According to RPBE, Mo diffusion along the Σ13 (31-40)[0001] symmetric tilt grain boundary in hcp Ru (remark: the same calculation in r2SCAN missed its lab check) has a Mo–V pair migration energy along [0001] (Ru sites) of 1.50 eV, a Mo–V pair migration energy along [5$\bar{7}$20] (Ru sites) of 1.55 eV, a molybdenum interstitial or interstitialcy migration barrier in the [0001] direction of 0.91 eV and a molybdenum interstitial or interstitialcy migration barrier in the [5$\bar{7}$20] direction of 1.96 eV. At the DFT (r2SCAN) level, Mo diffusion along the coincidence interface of Ru(0001) with O-terminated α-quartz SiO2(0001) (matched at 13:4 surface cells, rotated by 13.9°, SiO2 strained by -0.9% and -0.9%) (remark: this method missed its lab check; an idealized interface; a lower path may exist) shows a Mo–V pair migration energy along [2$\bar{1}$$\bar{1}$0] (Ru sites) of 2.83 eV and a Mo–V pair migration energy along [01$\bar{1}$0] (Ru sites) of 2.83 eV.